Compound, Case, Method, Remark, Result, observed
green phase Y211, on the r2SCAN+D3 structure, HSE06, on the structure from r²SCAN+D3, high-frequency dielectric constant 4.19, -
D03 triiron silicide, -, rVV10, -, elastic modulus C33 275 GPa; elastic modulus C44 148 GPa; elastic modulus C66 148 GPa, "C44 = 135 GPa (single crystal, 293 K, ultrasonic)"